First-principles data

We ran r2SCAN+rVV10 on a neutral O interstitial in GeSe2 (space group P-3m1) (27-atom cell) and found that its average DOS within approximately ±0.4 eV of the Fermi level is 0.198 states/eV per atom.

We ran DFT-PBEsol on Ti3W (space group No. 225) and found that its formation energy is 0.05 eV per atom.

We ran PBE+D3 on the (11-20) surface of wurtzite CdO (space group P63mc) (5.5 Å film) and found that its EA is 4.85 eV.

We ran DFT-r2SCAN on a neutral N monovacancy (V_N) (site 2 of 8) in Zn4Si3GeN8 (space group No. 1) (32-atom supercell, referenced to the pure elements) and found that its defect formation enthalpy ΔHf is 4.42 eV.

When K4Na4O2ICl3 (space group No. 38) is calculated with DFT-r2SCAN (remark: doubtful), the hole effective mass (harmonic mean over directions) is 1.693 m₀.

We ran DFT-r2SCAN on a thin (110)-oriented layer of NiPd (~8 Å slab cut parallel to {100} of the cubic parent structure, with Cu occupying the outermost Ni sites) and found that its workfunction is 4.80 eV.

We ran DFT (LDA) on TiTa3Nb2C3 (space group No. 8) and found that its average DOS within approximately ±0.4 eV of the Fermi level is 0.503 states/eV per atom.

When the (11-20) surface of LiSbTe2 (space group P-3m1) (6.4 Å film) is calculated with DFT-PBEsol, the EA is 4.60 eV.